Calculated properties

Ge(100)-(2×1), with one OH and one H on each dimer, and every OH on the same side of the row, surface Ge atom (bonded to 3 Ge, and to Cl of the adsorbate; 1.7 Å below the adsorbate-free surface's top heavy atom) beside reacted HfCl4 (split into Cl3HHfO (with OH from the slab, on O) and Cl (on Ge)), coverage 0.78 per nm² by PBEsol ΔSCF on r²SCAN+rVV10 geometries (remark: its lab check passed, but had no case like this; a 3p hole stands in for the 3d one; other products may be lower) -> core-level Ge 3d5/2 binding energy (from the vacuum level of the adsorbate-free surface, calibrated to one measured line) 34.45 eV, core-level Ge 3d5/2 binding-energy shift (relative to the substrate's own line) 0.58 eV
bare Si0.5Ge0.5(100), with buckled dimers (p(2×2)), surface Ge atom (bonded to Si and 2 Ge, and to Mo of the adsorbate; 0.5 Å below the adsorbate-free surface's top heavy atom) beside intact adsorbed MoO2Cl2, coverage 0.82 per nm² by r²SCAN ΔSCF on r²SCAN+rVV10 geometries (remark: its lab check passed, but had no case like this; one random arrangement of the alloy; a 3p hole stands in for the 3d one; at best metastable, as a reacted form is lower) -> core-level Ge 3d5/2 binding energy (from the vacuum level of the adsorbate-free surface, calibrated to one measured line) 33.86 eV, core-level Ge 3d5/2 binding-energy shift (relative to the substrate's own line) -0.06 eV, initial-state part of the Ge 3d5/2 shift (relative to the substrate's own line) 0.09 eV, final-state (screening) part of the Ge 3d5/2 shift (relative to the substrate's own line) -0.15 eV
α-cristobalite SiO2(101) slab with single (Q3) silanols at a coverage of 4.9 nm⁻², Ge atom (in GeH3O3; bonded to 2 H and O, and to O of the surface) of the adsorbed product of the step O-GeH3* + O3 → O-GeH2(OOOH)* (earlier: Ge2H6 binds at O-H and loses GeH3 as GeH4; GeH3 = germyl), 0.61 nm⁻² coverage by PBEsol ΔSCF on r²SCAN+rVV10 geometries (remark: its lab check passed, but had no case like this; a 3p hole stands in for the 3d one; the product may have lower forms) -> core-level Ge 3d5/2 binding energy (from the vacuum level of the adsorbate-free surface, calibrated to one measured line) 37.52 eV